compound, system, method, Li 2s character of the added electron's orbital in the geometry-optimised anion [%], fraction of the excess-electron orbital not spanned by the occupied free-atom shells at the anion equilibrium geometry [%], rms radius of the added electron's orbital at the anion equilibrium geometry [Å]
gaseous LiI, name: lithium iodide, ωB97M-V//ωB97X-D3(BJ), 76, 18, 3.3